Calculated properties

Q: What does r2SCAN+rVV10 give for the (210) facet of cubic calcium metagermanate perovskite in Pm-3m, no. 221 (remark: perhaps lowered by a distortion)?
A: The surface energy is 1.30 J m⁻².

Q: What does r2SCAN+rVV10 give for the (21-30) surface of Ba3Sr3Bi2N2 in P63/mmc (remark: may be polar)?
A: The surface energy is 0.80 J m⁻².

Task: estimate the r2SCAN result for the (201) surface of Th2FeIr5B2 in P4/mbm.
Answer: surface energy 1.27 J m⁻²

Q: What does r2SCAN give for the (11-28) facet of CuCa4AsS3 in P63/mmc, no. 194?
A: The surface energy is 0.99 J m⁻².